Computed values

formula; space group; system; functional; remark; result
clean (001) surface of anatase TiO₂ with 7.0 O nm⁻² exchanged for Br at a ratio of 2 Br per O; -; simulation cell with a 1.28 nm² cross-section parallel to the surface; r2SCAN+rVV10; "a rebuilt layer, which a real surface needn't reach; the starting surface has a lower form"; "mean Bader charge before the modification (lifted surface Ti bonded to 6 Br of the added atoms) 2.29 e; mean Bader charge after the modification (lifted surface Ti bonded to 6 Br of the added atoms) 1.91 e"
WC; P6̄m2, no. 187; WC-type, (0001)[11̄00] shear under constant 2 GPa hydrostatic tension, other stress components relaxed, stress and strain relative to the hydrostatic state; DFT-PBEsol; -; "true shear stress (at 15.6% shear strain) 36.2 GPa; true shear stress (at 17.5% shear strain) 35.3 GPa; true shear stress (at 21% shear strain) 31.7 GPa"
Si vacancy with added 2 H near the interface of pseudomorphic Si0.75Ge0.25 on Si(001); -; depth in Si = 3.4 Å, relative to interface 1; DFT (r2SCAN); "one site in one model; this method missed its lab check"; "Si-H bond length (charge state 0) 1.478 Å; harmonic Si-H stretch wavenumber (charge state 0) 2221 cm-1; anharmonic Si-H stretch wavenumber (charge state 0) 2138 cm-1; harmonic Si-D stretch wavenumber (charge state 0) 1598 cm-1; anharmonic Si-D stretch wavenumber (charge state 0) 1555 cm-1"
reaction ZrCl4(g) + 13/6 [AlI3]2(g) + 13/2 H2(g) → ZrAl3(s) + 4/3 AlCl3(g) + 13 HI(g); -; -; RPBE//rev-vdW-DF2; this method missed its lab check, putting depositions too far uphill; "electronic reaction energy 12.71 eV; reaction free energy with each gas at 1 bar (200 °C) 8.97 eV; reaction free energy with each gas at 1 bar (300 °C) 8.29 eV; reaction free energy with each gas at 1 bar (400 °C) 7.62 eV"
AlMo₃; Pm3̄n, no. 223; vacancy-assisted Na migration, at a Mo lattice site with a paired Mo vacancy, rich limits bounded by the pure elements or by spontaneously forming vacancies, no competing compounds included; DFT (r2SCAN); "this method missed its lab check; an upper bound; diffusion in real samples may be far faster"; "activation energy of diffusion with equilibrium vacancies (Mo-rich) 5.88 eV; activation energy of diffusion with equilibrium vacancies (Al-rich) 5.54 eV"
a-InZnO (In:Zn = 1:5); -; "O atom (neighbours Zn at 1.84 Å (which has 3 O), Zn at 1.96 Å (4 O), Zn at 1.99 Å (3 O), Zn at 2.03 Å (4 O); 1.88 Å from the defect) at an O vacancy (charge 0; the missing O was bonded to 1 In and 4 Zn; nearest metals Zn at 1.7 Å, Zn at 1.7 Å, In at 2.3 Å, Zn at 2.3 Å and Zn at 2.4 Å)"; r2SCAN with a full core hole; "such values missed their lab check; a learned potential made the glass; it may ionize in a larger cell"; "shift of the onset of the O K-edge absorption (relative to the same atom without the defect) -0.22 eV; shift of the centroid of the O K-edge absorption (relative to the same atom without the defect) 0.30 eV"
wet-etch step in which H₃PO₄ in water breaks the Si-O bond of the SiO₂ cluster model Si(OH)₃-OSiH₃; -; A-type (associative) path, +1 explicit H2O, 1 M etchant; ωB97M-V/SMD//B3LYP-D4; this method missed its lab check; "electronic energy of the reactant complex relative to the separated reactants -46.7 kJ/mol; electronic energy of the first transition state relative to the separated reactants (Si-O forms) -23.0 kJ/mol; electronic energy of the first intermediate relative to the separated reactants (adduct) -24.9 kJ/mol; electronic energy of the second transition state relative to the separated reactants (H transfer) 7.7 kJ/mol; electronic energy of the second intermediate relative to the separated reactants (adduct) -11.9 kJ/mol; electronic energy of the third transition state relative to the separated reactants (Si-O breaks) -5.7 kJ/mol"
HfS₂, P-3m1 phase, with 11.1% of Hf replaced by Ta (1.7 × 10^21 cm^-3); -; bulk layered structure, periodically repeated neutral impurities, r2SCAN+rVV10 lattice of the pure host, spin-orbit coupling not included; HSE06 on r2SCAN+rVV10 geometries; "not checked against measurements; its carriers are neither clearly free nor bound"; "calculated mean energy of the majority-spin Ta d level in the gap (above the valence band edge) 1.45 eV; calculated bottom of the majority-spin Ta d level in the gap (above the valence band edge) 1.43 eV; calculated top of the majority-spin Ta d level in the gap (above the valence band edge) 1.47 eV; filling of the majority-spin Ta d level in the gap 80 %; share on Ta of the majority-spin Ta d level in the gap 44 %"
amorphous mixed oxide of indium, gallium and zinc in the atomic proportions 1:3:6; -; "O atom (bonded to 1 In, 2 Ga and 1 Zn; 3.43 Å from the defect) at an O vacancy (charge +2; the missing O was bonded to 2 Ga and 2 Zn; nearest metals Zn at 2.1 Å, Ga at 2.5 Å, Zn at 2.5 Å, Ga at 3.3 Å and Ga at 3.3 Å)"; HSE06 on r2SCAN geometries; "such values missed their lab check; a learned potential made the glass; includes a lasting rearrangement of the glass"; quadrupole coupling C_Q of ¹⁷O -1.48 MHz
Br-terminated Si(111) (one Br per surface Si atom); -; etch step (*Si)3SiBr + NH3(g) → (*Si)3Si(NH2) + HBr(g) (NH3 replacing Br), computational cell spanning 1.15 nm² in the surface plane; HSE06-D3(BJ)//r2SCAN+rVV10 with a CCSD(T) cluster correction; not checked against measurements; "adsorption energy before reaction (negative if bound) -0.15 eV; reaction energy (from the separated reactants to the separated products) 0.44 eV; reaction energy (from the separated reactants to the adsorbed products, before desorption) 0.18 eV; desorption energy of the gaseous product 0.26 eV"
amorphous SiO2 with 4.1 F per nm²; -; N atom (bonded to H, C and N) of intact adsorbed 1,2,4-triazole, coverage 0.69 per nm²; PBEsol ΔSCF on r2SCAN+rVV10 geometries; "not checked against measurements; one small patch, and a learned potential made the glass; the surface is metastable, as it has a lower form"; core-level N 1s binding-energy shift (relative to N bonded to H, C and N in gaseous triazole) 0.79 eV
monoclinic HfO₂; P2₁/c, no. 14; defect pair of a vacant O site and C on the O site (Va_{O}–C_{O}), O sites: CN = 4 to Hf, d_avg = 2.20 Å, and CN = 3 to Hf, d_avg = 2.08 Å, M = 0 μB (q = +2), 1 μB (q = +1), metastable at q = +2; hybrid DFT (HSE06); one charge is never the lowest (negative U); "transition level above valence band (+2/+1) 1.92 eV; transition level below conduction band (+2/+1) 3.80 eV"
ordered GeSe₀.₂₅S₀.₇₅; P1̄, no. 2; Pd at an interstitial site (Pdᵢ), alloy with an ordered atomic arrangement; r2SCAN+rVV10; -; "distance from the Pd atom to its nearest neighbour, Ge (charge +2) 2.37 Å; distance from the Pd atom to its nearest neighbour, S (charge +1) 2.34 Å; distance from the Pd atom to its nearest neighbour, S (charge 0) 2.31 Å"
initially clean W(110) with 4.7 O atoms added per nm²; -; recoil ejection of WO from the surface, WO kicked as a unit along the outward surface normal, shared ligands included, bound by 10 W-W, 1 W-O and 2 O-W bonds, W 1.15 Å below the topmost atom, 0.85 nm² supercell, T = 0 K; RPBE on r2SCAN geometries; the same calculation in r2SCAN missed its lab check on differences between elements' cohesive energies; frozen-atom removal energy (to take neutral WO far away with every atom frozen) 11.63 eV
a-InZnO (In:Zn = 2:1); -; "O atom (bonded to 2 In and 2 Zn; 3.70 Å from the defect) at an O vacancy (charge +2; the missing O was bonded to 3 In; nearest metals In at 1.9 Å, In at 2.2 Å, In at 2.5 Å, In at 3.0 Å and In at 3.2 Å)"; LAK on r2SCAN geometries; "such values missed their lab check; a learned potential made the glass"; quadrupole coupling C_Q of ¹⁷O -2.97 MHz
amorphous In-Ga oxide (In:Ga = 1:2); -; "In atom (bonded to 6 O; 2.82 Å from the defect) at interstitial H (charge +1; as a hydroxyl; nearest metals Ga at 2.4 Å, In at 2.8 Å, Ga at 2.8 Å, In at 3.0 Å and Ga at 3.1 Å)"; DFT (r2SCAN); "such values missed their lab check, which had only other elements; a learned potential made the glass"; "quadrupole coupling C_Q of ¹¹⁵In 190 MHz; field-gradient asymmetry η 0.81"
reaction of W(NH₂)₃F₃ with NH₃ to form W(NH₂)₄F₂ and HF in the gas phase; -; -; PBE0-D3(BJ)//ωB97X-D3(BJ); the same calculation in ωB97M-V missed its lab check on transition metals' reaction enthalpies; reaction enthalpy at 298 K 84.0 kJ/mol
amorphous mixed oxide of indium, gallium and zinc in the atomic proportions 1:4:1; -; "Ga atom (bonded to 5 O and 1 H; to 5 O without the defect; 1.83 Å from the defect) at interstitial H (charge -1; as H on metal; nearest metals Zn at 1.6 Å, Ga at 1.8 Å, Ga at 2.4 Å, Ga at 2.8 Å and Ga at 2.9 Å)"; DFT (r2SCAN); "not checked against measurements; a learned potential made the glass; usually not the lowest form at this charge; includes a lasting rearrangement of the glass; without the cell's charged background, about 0.2 eV higher per unit of positive charge; with the core hole its sign may differ"; "initial-state Ga 1s binding-energy shift (relative to its element's mean in the defect-free film) -0.02 eV; initial-state Ga 1s binding-energy shift (relative to the same atom without the defect) -0.36 eV"
gaseous MgCp(vinyl); -; name: (cyclopentadienyl)(vinyl)magnesium; ωB97M-V//ωB97X-D3(BJ); -; "C 2p share of the orbital emptied by vertical ionization 98 %; root-mean-square radius of the orbital emptied by vertical ionization 1.8 Å"
bare wurtzite ZnO(10-10); -; etch step SF4(g) → F (on 2 Zn) + SF3 (on 1 O) (SF4 breaking its S-F bond), 1.34 nm² cell; r2SCAN+rVV10; "not checked against measurements; a barrierless path may exist; the path starts from an adduct; the saddle covers only a later part of the step; the saddle covers only part of the step"; reverse barrier 0.06 eV
clean m-ZrO₂(1̄11); -; reaction SiH(NMe2)3 → SiH(NMe2)2* + NMe2* (dissociative adsorption), calculated in a cell of 1.33 square nanometers; HSE06-D3(BJ)//r2SCAN+rVV10; not checked against measurements; "adsorption energy before reaction (negative if bound) -2.10 eV; reaction energy (from the separated reactants to the product) -2.20 eV; reaction energy (from the separated reactants to the product, at the best site found) -2.61 eV"
ZrSiO4; I41/amd; vacancy of Zr, net spin 0 μB at charge 0 and 1 μB at charge -1, in a metastable form at charge -1; HISS; "a lower electronic state was found; one charge is never the lowest (negative U); one vibration describes it poorly; such values missed their lab check"; "Huang Rhys factor (charge 0, from the geometry of charge -1) 39; effective phonon energy (charge 0, along the 0/-1 configuration coordinate) 69 meV; Huang Rhys factor (charge -1, from the geometry of charge 0) 100; effective phonon energy (charge -1, along the 0/-1 configuration coordinate) 39 meV"
diamond (C); -; defect pair of H at an interstitial site and a substitutional S impurity (Hᵢ–S_{C}), charge +1, C3v symmetry, local vibrational mode: the 2nd highest of 2, a bend or wag of H across its bond to S, 2-fold degenerate; RPBE at r2SCAN's lattice; -; harmonic wavenumber 1941 cm-1
gas-phase dissociation Co(NH2)(iPr-amd)⁻ → Co(NH2) + iPr-amd⁻; -; iPr-amd: N,N'-diisopropylacetamidinato; ωB97M-V//ωB97X-D3(BJ); "not checked against measurements; spin-contaminated"; dissociation energy at 0 K 2.48 eV